Simulation summary

ωB97X-D3(BJ) run on gaseous IrO(C2H4)(acac), acac: acetylacetonate finished: dipole moment = 4.79 D
DD-r2SCAN run on monoclinic gallium oxide, Br_O defect, at the O site with 3 Ga neighbors (average distance 1.91 Å), spin moment 1 μB in the +2 charge state and 0 μB in the +1 charge state (remark: one charge is never the lowest (negative U); from an extrapolated curve; such values missed their lab check) finished: Franck–Condon energy EFC in final charge state +2, from the ground-state geometry of initial charge state +1 = 1.24 eV, electron–phonon coupling strength (Huang–Rhys factor) in charge state +2, from the geometry of charge state +1 = 38
r2SCAN ΔSCF on r2SCAN+rVV10 geometries run on silanol-terminated SiO₂ (α-cristobalite, (101) face) with 4.9 single ≡Si–OH sites per nm², Al atom (bonded to 3 O, and to O of the surface) of intact adsorbed Al(OEt)3, surface coverage 0.61 nm⁻² (remark: not checked against measurements) finished: core-level Al 2p3/2 binding-energy shift (relative to Al bonded to 3 O in gaseous Al(OEt)3) = -0.40 eV, initial-state part of the Al 2p3/2 shift (relative to Al bonded to 3 O in gaseous Al(OEt)3) = 0.25 eV, final-state (screening) part of the Al 2p3/2 shift (relative to Al bonded to 3 O in gaseous Al(OEt)3) = -0.65 eV
r2SCAN molecular dynamics run on bare In0.5Ga0.5As(110), recoil ejection of In from the surface, kick 25° from the outward normal at a random open azimuth to the In atom, which has 3 In-As bonds to the surface and lies 0.71 Å below the highest atom, 1.46 nm² cell at 0 K, one trajectory after a recoil of 6.46 eV finished: elevation of In relative to its starting height at an elapsed time of 19.12 fs = 0.56 angstrom, elevation of In relative to its starting height at an elapsed time of 37.14 fs = 1.04 angstrom, elevation of In relative to its starting height at an elapsed time of 57.15 fs = 1.52 angstrom, elevation of In relative to its starting height at an elapsed time of 82.14 fs = 2.08 angstrom, elevation of In relative to its starting height at an elapsed time of 104.88 fs = 2.55 angstrom, elevation of In relative to its starting height at an elapsed time of 129.34 fs = 3.02 angstrom
r²SCAN run on 4H-silicon carbide, As_Si–V_Si center, hk configuration on the Si sublattice, M = 1 μB (q = -2) and 0 μB (q = -3), metastable geometry in the -2 charge state (remark: such energies were too low in their lab check) finished: Franck-Condon photoionization energy for electron release from charge -3 = 0.51 eV, vertical emission energy for recombination of a valence band hole with the defect in charge state -3 = 2.10 eV
CCSD(T) with measured sublimation enthalpies and rev-vdW-DF2's formation energy of the solid run on the reaction 5 MoO2Br2(g) + 18 SiH3N(CH3)2(g) → Mo5Si3(s) + 18 CH3NCH2(g) + 5 SiBr2(g) + 10 SiO(g) + 36 H2(g) finished: reaction enthalpy ΔH at T = 298 K = 30.69 eV
RPBE//rev-vdW-DF2 run on step in which adsorbed Al(CH₃)₂ and adsorbed Ti(CH₃)Cl₃ react to give adsorbed Al(CH₃)₂Cl and adsorbed Ti(CH₃)Cl₂ on Al-terminated Al₃Ti(110) (remark: further bonds break past the saddle) finished: activation energy relative to the separately adsorbed reactants = 0.56 eV
r2SCAN+rVV10 run on clean (0001) surface of ruthenium, C atom (in C14H18Ru; bonded to 2 C and Ru, and to Ru of the surface) of reacted Ru(EtCp)2 (rearranged), surface coverage 0.99 nm⁻² (remark: other products may be lower) finished: d_C-C = 1.47 angstrom, r(C-Ru) = 2.04 angstrom, C–Ru(surf) bond length = 2.15 angstrom, vertical distance above the highest heavy atom of the adsorbate-free surface = 2.0 angstrom
RPBE run on a Si dangling bond (backed by three N) near the interface of Si3N4 on GaN(1-100), 4.5 Å into the amorphous Si3N4 from interface 1, total charge 0, reaction: Si• + H2 → Si-H + H (remark: one path at one site in one model; the released atom ends up bonded, not free; not checked against measurements) finished: ΔE‡ (forward) = 0.50 eV
PBE0-D3(BJ)/SMD//B3LYP-D4 with no outer waters run on aqueous conversion of [Ba(NO3)(H2O)8]⁺ (capped square antiprismatic, singlet, ligand bound by 1 O) to [Ba(NO3)(H2O)6]⁺ (dodecahedral, singlet, ligand bound by 2 O), balanced by liquid water; ligand, in any protonation state: nitrate (remark: not checked against measurements) finished: standard Gibbs energy change (ΔG°, 25 °C) = -12.3 kJ mol⁻¹
rev-vdW-DF2 run on the reaction Al(C2H5)(Cp)* → Al(C2H5)* + (Cp)* on Al/Sc-terminated Al3Sc(111) (remark: this method missed its lab check) finished: Ea from the adsorbed reactant = 0.16 eV
rev-vdW-DF2 on r2SCAN+rVV10 geometries run on LaAlO₃ glass, reaction Al-O + H2 → Al-H + H-O of one molecule with one Al-O bond, at a representative 1.76 Å Al–O bond, with the attacked Al coordinated by 4 O, and the leaving O by 2 Al and 1 La at 113° and 125° to that bond (remark: barely checked against measurements; a learned potential made the glass; other bonds change too; probably about 0.2 eV too low, to judge by coupled cluster on molecules; the search is unsure in glasses with a metal; includes the molecule's move from another atom, where it may react more easily; the attacked bond doesn't fully break) finished: energy barrier relative to the most stable pre-reaction complex at the bond = 1.25 eV
r²SCAN run on low-density amorphous InGaZnO₄ (5.24 g/cm³), O atom (bonded to 3 In; to 4 In without the defect; 3.60 Å from the defect) at an O vacancy with one H 4.2 Å away (charge -1; as H on metal; the missing O was bonded to 2 In and 1 Zn; the metals nearest to the vacant site are In at 1.6 Å, In at 1.8 Å, Zn at 2.2 Å, Zn at 2.6 Å and In at 3.4 Å) (remark: not checked against measurements; a learned potential made the glass; metals trap two of the electrons, and in HSE06 such forms are almost never as stable as charge +1; without the cell's charged background, about 0.2 eV higher per unit of positive charge; with the core hole its sign may differ) finished: initial-state ΔBE(O 1s) vs. the O mean in the defect-free film = -0.61 eV, initial-state O 1s core-level binding energy shift relative to the same atom in the defect-free structure = -0.34 eV
transition-state theory with Eckart tunneling on CCSD(T)//ωB97X-D3(BJ) run on gas-phase oxidative addition Ru(CH3)Cp(CO) + H2O → RuH(CH3)Cp(OH)(CO) (remark: the same calculation in ωB97M-V missed its lab check on rates; may be far slower at low pressure; its basis overbinds saddles with such heavy atoms, so the barrier is probably too low) finished: log10 k_HPL at 100 °C (k in cm³/molecule/s) = -19.2, log10 k_HPL at 200 °C (k in cm³/molecule/s) = -18.1, log10 k_HPL at 300 °C (k in cm³/molecule/s) = -17.4, log10 k_HPL at 400 °C (k in cm³/molecule/s) = -16.8
LAK on r2SCAN geometries run on amorphous indium gallium zinc oxide with an atomic ratio of In:Ga:Zn = 3:1:2, Ga atom (bonded to 5 O; 3.51 Å from the defect) at interstitial H (charge -1; as H on metal; nearest metals Ga at 1.7 Å, In at 1.9 Å, In at 2.3 Å, Zn at 3.2 Å and Ga at 3.5 Å) (remark: such values missed their lab check; a learned potential made the glass; usually not the lowest form at this charge; the sign means little, as η is near 1) finished: ⁷¹Ga quadrupolar coupling constant C_Q = -7.9 MHz
HISS run on a Si vacancy near the interface of SiO2 on 4H-SiC(1-100), 1.9 Å into the 4H-SiC from interface 1, at a site bonded to 4 C (remark: one site in one model; the defect moves or rebonds away from this site; a broken-symmetry spin state; the same calculation in HSE06 missed its lab check) finished: (0/-2) charge transition level above the VBM of 4H-SiC = 2.73 eV
PBEsol ΔSCF on r2SCAN+rVV10 geometries run on hydroxylated monoclinic (1̄11) HfO₂ with surface densities of 2.3 × 10¹⁴ cm⁻² terminal OH, 2.3 × 10¹⁴ cm⁻² bridging OH and 2.3 × 10¹⁴ cm⁻² H₂O, O atom (bonded to H and C; accepting an H bond from O, donating 2 H bonds to O) of intact adsorbed acetylacetone (enol), surface coverage 0.76 nm⁻² (remark: its lab check passed, but had no case like this; at best metastable, as a reacted form is lower) finished: binding energy Eb of the oxygen 1s level with respect to the vacuum level of the surface without adsorbates (calibrated to one measured line) = 539.10 eV, O 1s BE shift from the substrate signal = 4.22 eV
PBEsol run on polar Pca2₁ phase of Hf₀.₅Zr₀.₅O₂ with 3.12 cat.% Sr and compensating vacancies on 1.56% of O sites, polar-phase (001) in-plane lattice, ε∥ = -1%, this phase in its lowest-energy epitaxial orientation, single quasirandom Zr₁₆Hf₁₅SrO₆₃ supercell (remark: not checked against measurements) finished: energy relative to the polar orthorhombic Pca2_1 film = 0.0 meV per formula unit
HSE06 run on monoclinic ZrO2 [P21/c], Os on Zr's site, charge -1, spin 1/2, about C1 symmetry, nucleus: O with 1 Os at 2.02 Å and 2 Zr at 2.04 to 2.09 Å, 2.02 Å from the atom with the most spin finished: ¹⁷O isotropic hyperfine coupling constant = -1.86 MHz, anisotropic part b of the ¹⁷O hyperfine interaction (A∥ = a_iso + 2b) = -5.15 MHz, ¹⁷O quadrupole coupling constant = -3.35 MHz, η = 0.65, spin density integrated over the atom's Voronoi cell = 0.030 electrons, Np↑ − Np↓ in the atom's PAW sphere = 0.013 electrons
r2SCAN-D4//ωB97X-D3(BJ) run on gas-phase reaction NbCl₂F₃ + HCl → NbCl₃F₂ + HF (remark: the same calculation in ωB97M-V missed its lab check on transition metals' reaction enthalpies) finished: heat of reaction ΔH at 298 K = 28.9 kJ mol⁻¹
r²SCAN run on alpha-Al2O3 [R-3c], W on Al's site, net spin 0 μB at charge +3 and 1 μB at charge +2 (remark: a lower state was found; this method missed its lab check) finished: (2+/3+) charge transition level above the VBM = 1.69 eV, (2+/3+) charge transition level below the CBM = 5.46 eV
PBEsol run on α-In₂Se₃-type Ga₂SSe₂ monolayer ordered S-Ga-Se-Ga-Se upward, polar start, lower cation fourfold and upper cation sixfold coordinated, relaxed (remark: not checked against measurements) finished: calculated band gap Eg = 0.67 eV
PW6B95-D3(BJ)//ωB97X-D3(BJ) run on gas-phase abstraction Rh(EtCp)(cod) + CH3 → Rh(cyclo[CH2CH2CHCHCH2CHCHCH])(EtCp) + CH4, cod: 1,5-cyclooctadiene (remark: the same calculation in ωB97M-V missed its lab check on activation energies) finished: enthalpy of activation at 298 K (doublet pathway, from separated reactants) = 21.7 kJ mol⁻¹
rev-vdW-DF2 run on solid C12H24B2O4 (SMILES CC1(C)OB(B2OC(C)(C)C(C)(C)O2)OC1(C)C), P21/c molecular crystal, primitive cell of 2 formula units, disorder represented by an ordered model (remark: this method missed its lab check on differences between like compounds; this functional's sublimation energies depend on the pseudopotentials) finished: electronic sublimation energy (no vibrational corrections) = 112.5 kJ mol⁻¹, sublimation enthalpy ΔH_sub at 298 K = 108.4 kJ mol⁻¹, negative of the intermolecular contribution to the lattice energy (−U_inter) = 115.9 kJ mol⁻¹, ΔE_intra (crystal conformation → relaxed gas-phase conformation) = -3.4 kJ mol⁻¹